DFT results

La4Ti2Zn2Bi3AsO4 in Fmm2 by HSEsol (remark: doubtful: it includes the strain energy of another functional's geometry) => E_mix (ref. La2TiZnAs2O2 and La2TiZnBi2O2, both P-4m2) 8.420 meV atom⁻¹